Q: What does r²SCAN+U give for CrVMoO7 (space group P-1)?
A: The B/G is 2.85, the longitudinal acoustic velocity is 5.86 km/s, the shear sound velocity is 2.87 km/s, the average acoustic velocity is 3.22 km/s, the characteristic Debye temperature Θ is 398 K and the κL,min is 1.1 W/m·K.